Ti [P63/mmc], randomly placed interstitial N atoms, 12.0 per 100 lattice sites by LDA on PBEsol geometries => N(E_F) 0.79 states/(eV atom)
CoSi [P213], free-standing 0.44 nm thick (100) film, 8 atomic layers, both faces Co/Si-terminated and cut 0.87 Å above the next Co/Si layer by PBEsol + non-self-consistent spin-orbit coupling on rescaled r2SCAN geometries (remark: the relaxation wasn't fully converged; functionals differ widely on its moments) => N(E_F) 0.464 states/(eV atom)
Pt-Al compound PtAl [P213, No. 198], freestanding [100]-oriented nanowire, 0.87 nm in diameter,, Al10Pt10 per period, 20 atoms in total by PBEsol + non-self-consistent spin-orbit coupling on rescaled r2SCAN geometries => N(E_F) 0.377 states/(eV atom)
rhodium [Fm-3m, No. 225], substrate-free layer, 1.35 nm thick, parallel to the (110) plane, 10 monolayers by PBEsol + non-self-consistent spin-orbit coupling on rescaled r2SCAN geometries (remark: functionals differ widely on its moments) => N(E_F) 1.42 states/(eV atom)
iridium [Fm-3m, No. 225], substrate-free layer, 0.67 nm thick, parallel to the (111) plane, 3 monolayers by PBEsol on rescaled r2SCAN geometries => N(E_F) 1.27 states/(eV atom)
TiN with an amorphous structure, generated by melt quenching by GGA-PBEsol (remark: one sample is partly crystalline; a learned potential made the glass) => DOS at the Fermi level 0.44 states/(eV atom), energy above the Fm-3m crystal 0.442 eV/atom
Pt-Al compound Pt2Al3 [P-3m1, No. 164], Pt lattice sites left vacant at random, 6.0 defects per 100 lattice sites, i.e. 15% of the Pt sublattice by GGA-PBEsol => N(E_F) 0.21 states/(eV atom)
copper [Fm-3m, No. 225], randomly distributed Al_Cu substitutional defects, concentration of 12.0 per 100 host sites by r2SCAN on PBEsol geometries => N(E_F) 0.29 states/(eV atom)
cobalt aluminide [Pm-3m, No. 221], freestanding [100]-oriented nanowire, 1.27 nm in diameter,, Al16Co16 per period, 32 atoms in total by GGA-PBEsol => N(E_F) 0.612 states/(eV atom)
tungsten disilicide [I4/mmm, No. 139], carbon atoms inserted at random interstitial positions, concentration of 12.2 per 100 host sites by LDA on PBEsol geometries (remark: the interstitials may not be on their most stable site; a cell changed shape, which a film might not allow) => N(E_F) 0.23 states/(eV atom)
ruthenium aluminide [Pm-3m, No. 221], substrate-free layer, 0.75 nm thick, parallel to the (100) plane, 5-atomic-layer slab, Al termination on both surfaces, ordered O overlayer adsorbed on the upper one at a coverage of 5.6 atoms/nm² by r²SCAN => density of states at the Fermi energy per conductor atom 0.395 states/(eV atom)
tungsten carbide [P-6m2, No. 187], freestanding [2-1-10]-oriented nanowire, 1.09 nm in diameter,, W13C13 per period, 26 atoms in total by PBEsol + non-self-consistent spin-orbit coupling on rescaled r2SCAN geometries (remark: functionals differ widely on its moments; its moments gain little, and may vanish with more k-points; run without spin, though it may be magnetic) => N(E_F) 0.456 states/(eV atom)
trinickel silicide [Pm-3m, No. 221], randomly distributed Si_Ni substitutional defects, 5.8 defects per 100 lattice sites, i.e. 8% of the Ni sublattice by LDA on PBEsol geometries => N(E_F) 0.61 states/(eV atom)
W [Im-3m], free-standing 0.67 nm thick (110) film, 3 atomic layers, with 7 F atoms/nm² adsorbed in an ordered layer on the top face by r²SCAN => density of states at the Fermi energy per conductor atom 0.708 states/(eV atom)
W2N [I41/amd], randomly placed W vacancies, 3.1 per 100 lattice sites, or 5% of the W sites by r2SCAN on PBEsol geometries => N(E_F) 0.45 states/(eV atom)
titanium disilicide [Fddd, No. 70], Si lattice sites left vacant at random, 11.9 defects per 100 lattice sites, i.e. 18% of the Si sublattice by r2SCAN on PBEsol geometries (remark: the lattice partly rebuilt itself on relaxing; a cell changed shape, which a film might not allow; not fully relaxed) => N(E_F) 0.49 states/(eV atom)